formula & symmetry & functional & remark & formation energy [eV atom⁻¹] \\
\hline
Cd2SnS3 & #71 & SCAN & doubtful: it includes the strain energy of another functional's geometry & -0.57 \\
LiTiRhPb & #216 & revTPSS & - & -0.40 \\